* triclinic RbC4PO3 in P1: r²SCAN+rVV10 K0 65 GPa
* cubic Rb2Pb2S3 in I213: r²SCAN+rVV10 K0 12 GPa
* orthorhombic Sc2NiB6 in Cmmm: GGA-PBE K0 198 GPa
* U3O8 in C2/m: r²SCAN+U K0 97 GPa
* rhombohedral TaNbCN in R3m: r²SCAN K0 314 GPa
* orthorhombic CrGe in Pnma: r²SCAN K0 75 GPa
* trigonal NaScF4 in P3: r²SCAN K0 93 GPa
* tetragonal V6WRe in P4/mmm: r²SCAN K0 237 GPa